We ran DFT (r2SCAN) on Ge3Sb4O12 [I-43d] and found that its volume is 15.5 Å³ per atom.

When tetragonal V4Ga2N [I4_1/amd] is calculated with DFT (r2SCAN), the formation energy is -0.57 eV per atom.

We ran RPA, on RPBE's structures on the (10-10) surface of hexagonal Zr5NiSb3 [P6_3/mcm] and found that its adsorption energy of CO in the RPA is -1.74 eV.

We ran an independent-particle absorption spectrum (r2SCAN, shifted to HSE06's gap) on B1 SrO (gap: HSE06, wavelength: 589, thickness: 500) and found that its calculated height of the onset of absorption above the band gap is 0.09 eV, its refractive index at 589 nm is 1.86 and its birefringence at 589 nm is 0.000. Measurements on SrO (Fm-3m) find a refractive index of 1.87 (average index).